DFT results

Calculations on La3Co2Ga3 [Cmcm] with DFT (r2SCAN) yield a density of 7.08 g/cm³, an energy above competing phases of 105 meV/atom, a cohesive energy of 4.13 eV/atom and a states at Fermi level of 0.61 per eV per atom.